r2SCAN+D3(BJ)-ATM predicts that SrPtAuAl5 (space group Imm2) has a formation energy of -0.7 eV/atom. r2SCAN+D3(BJ) gives the neutral Sr_Cu defect (site 2 of 2) in SrCu₃O₄ (space group Cmmm) (32-atom host supercell, chemical potentials taken from the elemental phases) (remark: doubtful: it includes the strain energy of another functional's geometry) a formation energy E_f of -3.8 eV. HSE06+D3 predicts that CdBr₂ (cadmium bromide) (space group P6₃mc) has a theoretical bandgap energy of 4.1 eV. Measurements on CdBr2 (R-3m) find a band gap of 4.5 eV. GGA-PBEsol gives ScCuSeS (space group Cm) a mean clamped-ion dielectric constant of 11.99 and a long-wavelength index of refraction (isotropic average) of 3.462. r2SCAN+rVV10 gives LaPt4Ag (space group F-43m) a DOS near EF (about ±0.4 eV) of 0.556 states/eV per atom. GGA-PBEsol gives Mg₇Pd₂Ag (112̄0) (space group P3m1) (4.6-Å-thick slab) a vacuum work function of 3.6 eV. r2SCAN+rVV10 predicts that Ti-site vanadium in L21 TiCu₂Al (1 in every 8 substituted) has a DOS near EF (about ±0.4 eV) of 0.434 states/eV per atom, a DOS spin polarization near EF of 14.36 %, a M_tot per cell of 1.925 Bohr magnetons and a maximum site-projected spin moment of 2.094 Bohr magnetons. HSE gives MnFe3PtNi3 (space group P4mm) a magnetic moment of 2.1 μ_B/atom. optB86b-vdW gives YbHg (space group Pm3̄m) (remark: doubtful) a DOS near EF (about ±0.2 eV) of 0.499 states/eV per atom and a Fermi velocity averaged over the Fermi surface of 7.407 10⁵ m/s. GGA-PBEsol gives GaAl₂C (space group P6₃/mmc) a DOS near EF (about ±0.4 eV) of 0.259 states/eV per atom. HSEsol+SOC predicts that WPt₃ (100) (space group Pmmn) (9.1-Å-thick slab) has a theoretical bandgap energy of 0.0 eV. HISS+SOC gives MgNi₂Ga (110) (space group P4/mmm) (8.3-Å-thick slab) a theoretical bandgap energy of 0.0 eV. GGA-PBEsol predicts that BaAg₂SiSe₂Te₂ (100) (space group C2) (3.7-Å-thick slab) has a surface energy of 0.3 J/m². LDA gives Mg substituting for In (site 1 of 3) in Sc2In3GaN6 (space group P3m1) (1 in 9) (remark: doubtful: it includes the strain energy of another functional's geometry) an energy of substitution of -1.3 eV. vdW-DF2 predicts that Ge₉C (100) (space group Imm2) (3.8-Å-thick slab) has an EA of 4.5 eV. r2SCAN+rVV10 predicts that infinite-layer SrCuO₂ (space group P4/mmm) has a DOS near EF (about ±0.4 eV) of 0.175 states/eV per atom.